tetragonal BaSrFe₂O₆ (P4/mmm, tetragonal), neutral Ba vacancy (V_Ba), supercell size: 40 atoms by HSEsol (remark: doubtful) -> net μ_spin per cell 30 Bohr magnetons
SiGe4C3 (I-42m) by PBEsol (remark: doubtful: the gap is so narrow that the bands may be inverted) -> hole effective mass mh* harmonically averaged over directions 0.252 m_0